First-principles data

otherwise H-passivated Si(001)-2×1 surface, reaction SnH3* → SnH* + H2(g) (elimination from an adsorbed fragment; the group's H leaves with one of its own H atoms) at the two atoms of one dimer (Si-SnH3 and Si-H), 2.36 nm² supercell / r2SCAN+rVV10 (remark: not checked against measurements; the surface rearranged as it relaxed) / ΔE_rxn (separated products) 0.65 eV / energy change of reaction up to the adsorbed products 0.58 eV / desorption energy of the gas-phase product 0.07 eV
an interstitial N2 molecule in amorphous In-Ga-Zn oxide (In:Ga:Zn = 1:3:2), at a site beside a void where it rests at charge 0 as an N2 molecule, with N bonded to no metal, and N bonded to no metal, Fermi level at the conduction band minimum, against N2 gas / HISS (remark: a learned potential made the glass; not checked against measurements; without dispersion; one site in one model) / E_f (q = 0) 1.28 eV